Y3InAlN5 (Imm2) / r2SCAN / ΔEf -1.31 eV per atom
InSbTe3 (Cc) / PBE / ΔEf -0.13 eV per atom
ordered Hf0.75Ti0.25O2 (I-42m) / PBEsol / ΔEf -3.52 eV per atom
ordered Mg0.75Zn0.25Se (P-43m) / PET-MAD-S 1.6 (machine-learned potential) / ΔEf -1.31 eV per atom